DFT results

| Formula | Symmetry | Case | Functional | Result |
|---|---|---|---|---|
| HfZrO4 | Pc | Sc on Hf's site next to Ta on Hf's site, polar orthorhombic phase, Hf and Zr in alternate (001) planes, charge +1, spin 1/2, about C1 symmetry, nucleus: Hf with 7 O at 2.04 to 2.25 Å, 2.25 Å from the atom with the most spin | DFT-HSE06 | Voronoi spin population of the atom -0.012 electrons; site-projected net spin of p character (PAW sphere) -0.001 electrons; d-projected spin magnetization within the atom's PAW sphere -0.011 electrons |
| Si | - | gold on a lattice site adjacent to antimony on a lattice site (Au_Si–Sb_Si), charge -1, spin 1/2, about Cs symmetry, nucleus: Si with 4 Si at 2.36 to 2.37 Å, 5.89 Å from the atom with the most spin, mean of 2 alike | PBEsol on HSE06 geometries | Voronoi spin population of the atom 0.032 electrons |